DFT results

Task: estimate the r2SCAN + spin-orbit coupling result for Ta2Ba2O7 in Imma.
Answer: valence spin splitting 0.00 meV, valence spin splitting coefficient α 0.00 eV Å, conduction spin splitting 0.00 meV and conduction spin splitting coefficient α 0.00 eV Å

Q: What does r2SCAN + spin-orbit coupling give for CaCdBr4 in C2/m?
A: The valence spin splitting is 0.00 meV, the valence spin splitting coefficient α is 0.00 eV Å, the conduction spin splitting is 0.00 meV and the conduction spin splitting coefficient α is 0.00 eV Å.

Q: What does r2SCAN + spin-orbit coupling give for ordered Ga0.5Al0.5PO4 in C2?
A: The valence spin splitting is 0.00 meV and the conduction spin splitting is 0.00 meV.

Task: estimate the r2SCAN + spin-orbit coupling result for ordered Cs1.5Na0.5WO4 in P-3m1.
Answer: valence spin splitting 0.00 meV, valence spin splitting coefficient α 0.00 eV Å, conduction spin splitting 0.00 meV and conduction spin splitting coefficient α 0.00 eV Å